Simulation summary

[DFT-LDA] 1L SnGeSSe (SnS-type, top Ge/Se, bottom Sn/S), in a form with the polar displacement turned along the zigzag axis, on the polar form's lattice (remark: not checked against measurements): energy relative to the polar form = 12.86 meV per 4-atom cell
[r2SCAN+rVV10] an SnS-type monolayer of Si2STe (Si and S above, Si and Te below), in a form with the polar displacement turned along the zigzag axis, on the polar form's lattice (remark: not checked against measurements; the gap closes away from the polar form, so it's sensitive to the k-mesh): energy relative to the polar form = 603.29 meV per 4-atom cell